LDA (VWN) run on Fe3Au5 intermetallic [P2/m, No. 10] finished: net magnetic moment μ = 1.05 μB per atom
GGA-PBE run on L12 Ni3Ga finished: net magnetic moment μ = 0.19 μB per atom; vs measured: Ni3Ga (Pm-3m): saturation moment per atom = 0.122 μB (doped with 1 at.% Fe; printed per Fe atom, magnetization)